Compound; Symmetry; Theory; Atomic volume [A^3/atom]
KSn2Se4; Cm; DFT-r2SCAN; 33.6
cubic FeCoNi6 intermetallic; Fm-3m; DFT-PBEsol; 10.5
orthorhombic barium tin chloride (Ba3SnCl2); Immm; DFT (LDA); 34.3
tetragonal cobalt copper nickel phosphide (Co4Cu3NiP4); I-42m; PET-OMat-S (machine-learned potential); 11.4